First-principles data

silicon (001) (clean, 2x1 reconstruction), band of the scissor of NH2 bonded to Si (one mode per cell) at the reacting site after the step NH3(g) → NH2* + H* (at the two atoms of one dimer (bare Si and bare Si)), 2.4 nm² cell
functional: rev-vdW-DF2
remark: not checked against measurements; the product may have lower forms
infrared intensity (per cell, field normal to the surface): 38 km/mol

a-SiO2 (4.1 OH/nm²), band of the Si-H stretch of SiH bonded to two Cl and O (one mode per cell) at the reacting site before the step O-SiHCl2* + H2O → O-SiHCl(OH)* + HCl (earlier: SiHCl3 binds at O-H and loses Cl as HCl), 1.5 nm² cell
functional: r2SCAN+rVV10
remark: not checked against measurements; one small patch, and a learned potential made the glass
infrared intensity (per cell, field normal to the surface): 12 km/mol